Simulation summary

Calculations on HfTi2PdNi3P4 (Pm) (on the lattice of HfTi2PdNi3As4) with r2SCAN yield an incompressibility of 101 GPa.
Calculations on AgCdSbS4 (I-4) (on the lattice of AgCdPS4) with PBEsol yield an incompressibility of 34 GPa.
With PBEsol, we obtain for Ni4PtPd2Mn (P4/mmm) an incompressibility of 202 GPa.
With PET-OMat-S (machine-learned potential), we obtain for IrFeMoSi (R3m) an incompressibility of 218 GPa.
Calculations on C23H11F5Te2S2 (P-1) with HSE06+D3(BJ) yield an incompressibility of 10 GPa.
Calculations on RuNb (P4/nmm) with r2SCAN yield an incompressibility of 223 GPa.
Calculations on InKAs (C2/m) (in the unit cell of RbInAs) with MACE-MPA-0 (machine-learned potential) yield an incompressibility of 18 GPa.
With MACE-MPA-0 (machine-learned potential), we obtain for ZnBeTe2 (I-42d) an incompressibility of 56 GPa.
With r2SCAN, we obtain for CdAu4Hf (C2/m) (in the unit cell of HfAu4Zn) an incompressibility of 184 GPa.
With WC, we obtain for indium bismuthide (Fm-3m) an incompressibility of 50 GPa.
As measured, CdS (P63mc) has a bulk modulus of 61.5 GPa. Calculations on zincblende cadmium sulphide (F-43m) with PET-OMat-S (machine-learned potential) yield an incompressibility of 54 GPa.
With EAM (force field), we obtain for Mo4W4Ta (I4/mmm) an incompressibility of 273 GPa.
With HSE06, we obtain for InAg2Ca3 (P4/mmm) an incompressibility of 35 GPa.
With PBEsol, we obtain for TlGdSe2 (R-3m) an incompressibility of 44 GPa.
Calculations on BiIn2Se (R-3m) (in the unit cell of In2BiTe) with PBEsol yield an incompressibility of 35 GPa.
With HSE06, we obtain for Mo3Zn (Pm-3n) an incompressibility of 246 GPa.
Calculations on ZnLiNaS2 (Cm) (in the unit cell of NaLiMnS2) with PBEsol yield an incompressibility of 42 GPa.
Calculations on Hf2TaNbCr8 (P-4m2) with PBEsol yield an incompressibility of 230 GPa.
Calculations on AlCo2AgTe4 (I-42m) with MACE-MPA-0 (machine-learned potential) (remark: not the ground state; doubtful: the cell is unstable against strain in DFT) yield an incompressibility of 44 GPa.
With PET-OMat-S (machine-learned potential), we obtain for In3Cr4Hf (P4/mmm) an incompressibility of 72 GPa.
With rVV10, we obtain for Pt5Se6Te4 (P-3m1) an incompressibility of 57 GPa.
With MACE-MPA-0+D3(BJ) (machine-learned potential), we obtain for ZnHgSeTe (C2) (P1 chemical order, 50% hetero-pairs) an incompressibility of 48 GPa.
Calculations on AlRu6Ni (P4/mmm) (in the unit cell of NiCu6Al) with PBEsol yield an incompressibility of 513 GPa.
With Stillinger-Weber (force field), we obtain for Zn4SSe2Te (Pmm2) an incompressibility of 83 GPa.